DFT results

r2SCAN ΔSCF on r2SCAN+rVV10 geometries run on bare tetragonal SrTiO3(001), TiO2-ended, surface Sr atom (bonded to 12 O; 1.8 Å below the surface's top heavy atom; one of 8 alike) (remark: its lab check passed, but had no case like this; the real surface's full reconstruction is left out; its calibration, in a metal, may not carry over) finished: Sr 3d5/2 BE (vs. E_vac, one-point calibration to experiment) = 137.71 eV
rev-vdW-DF2 run on Ta(CH3)3 on the Al-terminated (110) surface of Al3Ta finished: sum of net atomic Bader charges over the adsorbate = -0.96 e, work function change upon adsorption at one adsorbate per 1.4 nm² = -0.21 eV, highest adsorbate normal-mode frequency (harmonic approximation) = 2979 cm-1